Computed values

When the gas-phase ligand exchange MoCp2Cl2 + AlH3 → MoHCpCl2 + AlH2Cp is calculated with ωB97X-D3(BJ), the transition-state entropy at 298 K and 1 bar (relative to the separated reactants, triplet path, step 2 of 2) is -144.6 J/(mol K) and the zero-point contribution to the transition-state enthalpy (relative to the separated reactants, triplet path, step 2 of 2) is 6.8 kJ/mol.